{"compound": "Sb2Se2Te", "system": "free-standing 2D crystal", "method": "DFT-r2SCAN", "remark": "doubtful: it includes the strain energy of another functional's geometry", "formation energy per atom [eV/atom]": -0.21}
{"compound": "Cd2MnNiO4 (cadmium manganese nickel oxide)", "space_group": "P3m1", "system": "2/2 SL", "method": "DFT (LDA)", "remark": "not the ground state", "formation energy per atom [eV/atom]": -0.99}